At the DD-RSH-CAM level, interstitial Cr in zinc-blende AlP [F-43m] shows a distance from the Cr atom to its nearest neighbour, P (charge +2) of 2.39 Å and a distance from the Cr atom to its nearest neighbour, P (charge +1) of 2.44 Å.

At the optB88-vdW//r2SCAN+rVV10 level, the reaction O-H* + RuCp2 → O-Ru(C5H5)* + CpH (RuCp2 = bis(cyclopentadienyl)ruthenium) at a full inhibitor layer of butylphosphonic acid (bound by BuPO3H2 + OH* → PC4H10O3* + H2O; 3.4 per nm²), less one molecule per cell, on amorphous SiO2 with 4.1 OH per nm² (1.45 nm² cell) (remark: not checked against measurements; one patch of a glass that a learned potential made; the separated products may be too high; the slab has a lower form) shows a reaction energy (from the separated reactants to the separated products) of 1.64 eV.

At the rev-vdW-DF2 level, Ta(NH)Cl* → TaCl* + NH* on TaN(10-11) (ε phase, N-term.) (remark: this method missed its lab check; the saddle has no imaginary mode on a rigid slab) shows an activation barrier from the adsorbed reactant of 0.78 eV.

According to DFT-r2SCAN, an In atom (with a share of the trapped electrons; neighbours O at 2.11, 2.13, 2.27 and 2.56 Å; nearest metal In at 2.94 Å; 3.6 Å from the defect) at interstitial H (charge -1; as a hydroxyl; nearest metals Zn at 2.2 Å, Ga at 2.2 Å, Ga at 2.6 Å, Zn at 2.8 Å and In at 3.1 Å) in a-InGaZnO4 (remark: not checked against measurements; a learned potential made the glass; metals trap two of the electrons, and in HSE06 such forms are almost never as stable as charge +1; includes a lasting rearrangement of the glass; without the cell's charged background, about 0.2 eV higher per unit of positive charge; with the core hole its sign may differ) has an initial-state In 1s binding-energy shift (relative to its element's mean in the defect-free film) of 0.26 eV and an initial-state In 1s binding-energy shift (relative to the same atom without the defect) of -0.14 eV.